Task: estimate the TASK on r²SCAN geometries result for 4H-SiC (P63mc) with Cd on 6.25% of the C sites (3.0×10²¹ cm⁻³) (periodic array of neutral dopants, site beside 4 Si (hexagonal), at the undoped r2SCAN lattice, site symmetry 3m, no spin-orbit coupling) (remark: not checked against measurements; the structure may be peculiar to so small a cell; another form is close in energy, and other methods may prefer it).
Answer: theoretical mean energy of the Cd p level in the gap (above the valence band edge) 2.31 eV, theoretical bottom of the Cd p level in the gap (above the valence band edge) 1.99 eV, theoretical top of the Cd p level in the gap (above the valence band edge) 2.59 eV, filling of the Cd p level in the gap 100 % and share on Cd of the Cd p level in the gap 31 %